hybrid DFT (HSE06) predicts that an interstitial N atom (N_{i}) in 2H-MoSe2 (remark: not converged with the cell's size; a lower state may be missing; this method missed its lab check) has a (+/0) defect level above the top of the valence band of 0.20 eV and a (+/0) defect level below the bottom of the conduction band of 1.21 eV.
hybrid DFT (HSE06) predicts that Ir incorporated on the Zr sublattice (Ir_{Zr}) in baddeleyite (ZrO2) (remark: spin-orbit coupling matters here, and is left out; less sure for a partly filled d or f shell; the host's gap may be too narrow) has a (2+/+) defect level above the top of the valence band of 1.14 eV, a (2+/+) defect level below the bottom of the conduction band of 4.12 eV, a (+/0) defect level above the top of the valence band of 1.73 eV, a (+/0) defect level below the bottom of the conduction band of 3.54 eV, a (0/−) defect level above the top of the valence band of 2.61 eV and a (0/−) defect level below the bottom of the conduction band of 2.66 eV.
G0W0 from r²SCAN + r²SCAN+rVV10 relaxation energies predicts that F incorporated on the Sb sublattice (F_{Sb}) in B3 AlSb (remark: spin-orbit coupling matters here, and is left out; not converged with the cell's size; not checked against measurements) has a (0/2−) defect level above the top of the valence band of 1.24 eV.
DFT (r2SCAN) predicts that Ag on Ge's site in rutile GeO2 (P42/mnm) (in its lowest form at each charge) (remark: not checked against measurements) has a (0/−) defect level above the top of the valence band of 0.88 eV, a pressure dependence of the (0/-1) level above E_V, d(E_T − E_V)/dP of 11 meV/GPa and a linear pressure coefficient of E_CBM − ε(0/-1) of 41 meV/GPa.
PBEsol on r²SCAN geometries predicts that an extra La atom in PSG with P:Si = 1:8 (ensemble mean over amorphous models, lowest-energy site in each) (remark: not checked against measurements; the glass is a bond-switching model) has a (3+/+) defect level above the top of the valence band of 1.66 eV and a (+/0) defect level above the top of the valence band of 3.87 eV.
DD-RSH-CAM gives Se incorporated on the O sublattice (Se_{O}) in anatase (TiO2) (remark: an unsure finite-size correction) a (6+/2+) defect level above the top of the valence band of 3.10 eV and a (6+/2+) defect level below the bottom of the conduction band of 1.56 eV.
DD-RSH-CAM gives an interstitial P atom (P_{i}) in tetragonal BaTiO3 (remark: the perfect host is probably unstable at 0 K; a lower state may be missing; an unsure finite-size correction; this method missed its lab check) a (5+/3+) defect level above the top of the valence band of 2.56 eV and a (5+/3+) defect level below the bottom of the conduction band of 1.80 eV.
dielectric-dependent range-separated hybrid r²SCAN predicts that Bi adsorbed on free-standing single-layer h-BN (remark: such values missed their lab check) has a (+/0) defect level above the top of the valence band of 1.70 eV, a (+1/0) transition level referenced to vacuum of -6.15 eV, a (0/−) defect level above the top of the valence band of 6.34 eV and a (0/-1) transition level referenced to vacuum of -1.51 eV.
hybrid DFT (HSE06) gives Te vacancy (V_Te) in an unsupported 2H-WTe2 monolayer (remark: such values missed their lab check) a (2+/0) defect level above the top of the valence band of -0.37 eV, a (2+/0) defect level below the bottom of the conduction band of 1.90 eV, a (+2/0) transition level referenced to vacuum of -5.37 eV, a (0/−) defect level above the top of the valence band of 1.32 eV, a (0/−) defect level below the bottom of the conduction band of 0.21 eV and a (0/-1) transition level referenced to vacuum of -3.68 eV.
hybrid DFT (HSE06) predicts that interstitial Fe in 4H-SiC (P63mc) (net spin 3 μB at charge +1 and 2 μB at charge 0, in a metastable form at charge +1) has a (+/0) defect level above the top of the valence band of 1.68 eV and a (+/0) defect level below the bottom of the conduction band of 1.46 eV.
HSE06 + a hydrogenic model with r²SCAN's band mass predicts that an interstitial Na atom (Na_{i}) in tetragonal rutile SnO2 (remark: a lower state may be missing; the host's gap may be too narrow; this method missed its lab check) has a (+/0) defect level above the top of the valence band of 2.84 eV and a (+/0) defect level below the bottom of the conduction band of 0.03 eV.
HSE06 + a hydrogenic model with r²SCAN's band mass gives Sb incorporated on the S sublattice (Sb_{S}) in 3R-MoS2 (3a site, CN = 3 (Mo), d_avg = 2.40 Å) (remark: not checked against measurements) a (0/−) defect level above the top of the valence band of 0.08 eV and a (0/−) defect level below the bottom of the conduction band of 1.25 eV.
r²SCAN+rVV10 + SOC gives Se-substitutional P in freestanding ML 1T-ZrSe2 (remark: depends on the cell's size; one charge is never the lowest in HSE06 (negative U); such values missed their lab check) a (+/0) defect level above the top of the valence band of -0.46 eV, a (+/0) defect level below the bottom of the conduction band of 1.15 eV and a (+1/0) transition level referenced to vacuum of -6.29 eV.
DD-RSH-CAM predicts that Ta incorporated on the Cd sublattice (Ta_{Cd}) in wurtzite CdSe (P63mc) (remark: spin-orbit coupling matters here, and is left out; less sure for a partly filled d or f shell) has a (3+/2+) defect level above the top of the valence band of 0.80 eV, a (3+/2+) defect level below the bottom of the conduction band of 1.30 eV, a (2+/+) defect level above the top of the valence band of 1.21 eV and a (2+/+) defect level below the bottom of the conduction band of 0.89 eV.
DD-RSH-CAM predicts that a substitutional Re atom (Re_{Si}) in c-Si (remark: spin-orbit coupling matters here, and is left out; less sure for a partly filled d or f shell) has a (0/−) defect level above the top of the valence band of 0.43 eV and a (0/−) defect level below the bottom of the conduction band of 0.66 eV. Experimentally, Si (Fd-3m) has a defect level below the conduction band of 0.07 eV (single crystal, for Re, acceptor, DLTS).
r²SCAN+rVV10 + SOC predicts that a vacancy of Se beside a vacancy of Se in the same plane in free-standing monolayer 1T-PtSe2 (remark: an unsure charge correction; such values missed their lab check) has a (2+/+) defect level above the top of the valence band of -0.72 eV, a (2+/+) defect level below the bottom of the conduction band of 2.12 eV and a (+2/+1) transition level referenced to vacuum of -6.47 eV.